DFT-r2SCAN run on wurtzite-type AlN with scandium substituted on 50% of the cation sites, (0001) thin film under -2% biaxial strain, one quasirandom Al₂₄Sc₂₄N₄₈ supercell (remark: not checked against measurements) finished: longitudinal sound speed along c at open circuit = 8.13 km/s
r2SCAN+rVV10 run on Mg-Zr co-doped wurtzite AlN with 8.33% Mg and 8.33% Zr on the cation sites, (0001) thin film under -3% biaxial strain, one quasirandom Al₄₀Mg₄Zr₄N₄₈ supercell (remark: not checked against measurements) finished: longitudinal sound speed along c at open circuit = 10.52 km/s
DFT-HSE06 run on wurtzite-type AlN with erbium substituted on 41.7% of the cation sites, fully relaxed Al₂₈Er₂₀N₄₈ supercell, one special quasi-random structure finished: longitudinal sound speed along c at open circuit = 6.15 km/s
DFT (LDA) run on Mg-doped wurtzite ZnO with Mg on 50% of cation sites, confined to alternate (0001) planes, Zn₂₄Mg₂₄O₄₈ supercell, cell shape and volume relaxed to zero stress (remark: not checked against measurements) finished: longitudinal sound speed along c at open circuit = 7.03 km/s